Calculations on MoTe2 on MoSeS with r2SCAN+rVV10 yield a binding energy per unit area of 17.4 meV/Å^2, an interlayer spacing of 3.62 Å and an interfacial dipole of -0.127 eV.
Calculations on a bilayer with W0.75Mo0.25S2 on top of ZrSe2 with r2SCAN+rVV10 yield a binding energy per unit area of 15.6 meV/Å^2, an interlayer spacing of 3.40 Å and an interfacial dipole of -0.0426 eV.
Calculations on LaOCl on WS2 with r2SCAN+rVV10 yield a binding energy per unit area of 13.4 meV/Å^2, an interlayer spacing of 3.34 Å and an interfacial dipole of -0.0698 eV.
Calculations on SiH on MoTeS with r2SCAN+rVV10 yield a binding energy per unit area of 9.92 meV/Å^2, an interlayer spacing of 2.65 Å and an interfacial dipole of -0.0588 eV.
Calculations on a bilayer with MgI2 on top of WSSe with r2SCAN+rVV10 yield a binding energy per unit area of 12.4 meV/Å^2, an interlayer spacing of 3.69 Å and an interfacial dipole of -0.0720 eV.
Calculations on a bilayer with PtTeS on top of PtSe2 with r2SCAN+rVV10 yield a binding energy per unit area of 15.9 meV/Å^2, an interlayer spacing of 3.24 Å and an interfacial dipole of 0.253 eV.
Calculations on WSe2 on SnS with r2SCAN+rVV10 yield a binding energy per unit area of 18.9 meV/Å^2, an interlayer spacing of 3.43 Å and an interfacial dipole of 0.00103 eV.
Calculations on PbO on PbFI with r2SCAN+rVV10 yield a binding energy per unit area of 9.16 meV/Å^2, an interlayer spacing of 3.87 Å and an interfacial dipole of 0.0661 eV.
With r2SCAN+rVV10, we obtain for a bilayer with SnO on top of MoSSe a binding energy per unit area of 13.4 meV/Å^2, an interlayer spacing of 3.76 Å and an interfacial dipole of -0.0694 eV.
Calculations on PdS2 on SnS2 with r2SCAN+rVV10 yield a binding energy per unit area of 13.7 meV/Å^2, an interlayer spacing of 3.24 Å and an interfacial dipole of -0.0475 eV.
With r2SCAN+rVV10, we obtain for a bilayer with BiITe on top of WSe2 a binding energy per unit area of 14.0 meV/Å^2, an interlayer spacing of 3.61 Å and an interfacial dipole of 0.0130 eV.
With r2SCAN+rVV10, we obtain for a bilayer with GaSe on top of PtTe2 a binding energy per unit area of 13.0 meV/Å^2, an interlayer spacing of 3.67 Å and an interfacial dipole of -0.0583 eV.